Computed values

With transition-state theory on optB88-vdW//r²SCAN+rVV10, we obtain for the reaction O-H* + RuO4 → O-RuO3(OH)* at a full inhibitor layer of (dimethylamino)dimethyl(octyl)silane (bound by SiMe2(nOct)(NMe2) + H* → SiC10H23* + C2H7N; 2.8 per nm²), less one molecule per cell, on amorphous SiO₂ with 4.1 OH/nm² (1.45 nm² cell, gas at 10 Pa) (remark: not checked against measurements; an unconfirmed saddle; one patch of a glass that a learned potential made; the reference layer relaxed to a lower form; the slab has a lower form; with estimated vibrations) a decadic logarithm of the rate coefficient in s⁻¹ for reaction out of the adsorbed state at 250 °C of -0.2.

Calculations on the reaction CoCp2 → Co(C5H5)* + C5H5* (CoCp2 = bis(cyclopentadienyl)cobalt) at a full inhibitor layer of butanethiol (bound by BuSH → C4H9S* + ½ H2; 5.7 per nm²), less one molecule per cell, on clean Ru(0001) (1.57 nm² cell, gas at 10 Pa) with transition-state theory on optB88-vdW//r²SCAN+rVV10 (remark: not checked against measurements; an upper limit; from a constrained structure, not a true saddle; the true top may be higher; with estimated vibrations) yield a decadic logarithm of the rate coefficient in s⁻¹ for reaction out of the adsorbed state at 250 °C of -5.2.

Calculations on the reaction O-[C3H9Si]* + LaCp3 → O-La(C5H5)2* + [C3H9Si]C5H5 (LaCp3 = tris(cyclopentadienyl)lanthanum) at a full inhibitor layer of (dimethylamino)trimethylsilane (bound by SiMe3(NMe2) + H* → SiC3H9* + C2H7N; 2.5 per nm²), less one molecule per cell, on amorphous HfO₂ with 6.7 OH/nm² (1.19 nm² cell, gas at 10 Pa) with transition-state theory on optB88-vdW//r²SCAN+rVV10 (remark: not checked against measurements; a spectator ligand has slipped on or left its metal; one patch of a glass that a learned potential made; with estimated vibrations) yield a decadic logarithm of the rate coefficient in s⁻¹ for reaction out of the adsorbed state at 250 °C of -10.8.

With transition-state theory on optB88-vdW//r²SCAN+rVV10, we obtain for the reaction CoCp(CO)2 → Co(C5H5)(CO)* + CO* (CoCp(CO)2 = dicarbonyl(cyclopentadienyl)cobalt) at a full inhibitor layer of butanethiol (bound by BuSH → C4H9S* + ½ H2; 6.1 per nm²), less one molecule per cell, on clean Cu(111) (1.48 nm² cell, gas at 10 Pa) (remark: not checked against measurements; the top may be a constrained point on the way into the layer; with estimated vibrations) a decadic logarithm of the rate coefficient in s⁻¹ for reaction out of the adsorbed state at 250 °C of -5.6.

With transition-state theory on HSE06-D3(BJ)//r²SCAN+rVV10, we obtain for the reaction RuCp2 → Ru(C5H5)* + C5H5* (opening one of the surface's Si-N bonds; RuCp2 = bis(cyclopentadienyl)ruthenium) on amorphous Si3N4 with 4.3 F and 4.3 NH per nm² (1.16 nm² cell, gas at 10 Pa) (remark: r2SCAN+rVV10 missed its lab check on sticking probabilities; a higher saddle may lie on the way; crowded by its periodic images; its edge-sharing tetrahedra may be unusually reactive; one patch of a glass that a learned potential made; the saddle covers only part of the step; the slab has a lower form; with estimated vibrations) a decadic logarithm of the rate coefficient in s⁻¹ for reaction out of the adsorbed state at 250 °C of -15.3.

With transition-state theory on optB88-vdW//r²SCAN+rVV10, we obtain for the reaction Hf(MeCp)2Me2 → Hf(MeCp)Me2* + MeCp* (Hf(MeCp)2Me2 = dimethylbis(methylcyclopentadienyl)hafnium) at a full inhibitor layer of butanethiol (bound by BuSH → C4H9S* + ½ H2; 6.1 per nm²), less one molecule per cell, on clean W(110) (1.48 nm² cell, gas at 10 Pa) (remark: not checked against measurements; from a constrained structure, not a true saddle; the inhibitors move aside, over an unknown barrier; the reference layer relaxed to a lower form; with estimated vibrations) a decadic logarithm of the rate coefficient in s⁻¹ for reaction out of the adsorbed state at 250 °C of -51.7.

Calculations on the reaction [C2H3O2]* + MoF6 → F* + [C2H3O2]MoF5* at a full inhibitor layer of acetic acid (bound by AcOH → C2H3O2* + ½ H2; 5.6 per nm²) on clean TiN(100) (1.78 nm² cell, gas at 10 Pa) with transition-state theory on optB88-vdW//r²SCAN+rVV10 (remark: not checked against measurements; each molecule is taken to wait as the bound ion; from a constrained structure, not a true saddle; its electronic state is in doubt; the adsorbed precursor is ionized, so this holds only at about one per cell; with estimated vibrations) yield a decadic logarithm of the rate coefficient in s⁻¹ for reaction out of the adsorbed state at 400 °C of 4.7.

With transition-state theory on optB88-vdW//r²SCAN+rVV10, we obtain for the reaction [C2H6N]* + Ru(tmm)(CO)3 → [C2H6N]Ru(tmm)(CO)2* + CO (Ru(tmm)(CO)3 = tricarbonyl(trimethylenemethane)ruthenium) at a full inhibitor layer of bis(dimethylamino)dimethylsilane (bound by SiMe2(NMe2)2 → SiC4H12N* + C2H6N*; 1.3 per nm²) on bare C54 TiSi₂(001) surface (1.57 nm² cell, gas at 10 Pa) (remark: not checked against measurements; a higher saddle may lie on the way; from a constrained structure, not a true saddle; the constraint may raise the top; the slab has a lower form; the true top may be higher; with estimated vibrations) a decadic logarithm of the rate coefficient in s⁻¹ for reaction out of the adsorbed state at 250 °C of -23.9.

Calculations on the reaction Ru(cymene)(chd·H)* + H2 → Ru(chd·H)(H2)* + cymene (with the co-reactant's H-H bond parted) on amorphous Ta₂O₅ with 4.7 OH·nm⁻² following the surface reaction O-H* + Ru(cymene)(chd) → O-Ru(cymene)(chd·H)* (1.27 nm² cell, gas at 10 Pa) with transition-state theory on HSE06-D3(BJ)//r²SCAN+rVV10 (remark: not checked against measurements; a lower path may exist; an approximate top, which may be no true saddle; an unconfirmed saddle; one patch of a glass that a learned potential made; the slab has a lower form; with estimated vibrations) yield a decadic logarithm of the rate coefficient in s⁻¹ for reaction out of the adsorbed state at 250 °C of 0.3.

Calculations on the reaction [C12H28NSi]* + MoCl5 → Cl* + [C12H28NSi]MoCl4* at a full inhibitor layer of (dimethylamino)dimethyl(octyl)silane (bound by SiMe2(nOct)(NMe2) → SiC12H28N* + ½ H2; 2.6 per nm²) on clean Mo(110) (1.54 nm² cell, gas at 10 Pa) with transition-state theory on optB88-vdW//r²SCAN+rVV10 (remark: not checked against measurements; each molecule is taken to wait as the bound ion; from a constrained structure, not a true saddle; the adsorbed precursor is ionized, so this holds only at about one per cell; the top may be a constrained point on the way into the layer; with estimated vibrations) yield a decadic logarithm of the rate coefficient in s⁻¹ for reaction out of the adsorbed state at 400 °C of -2.4.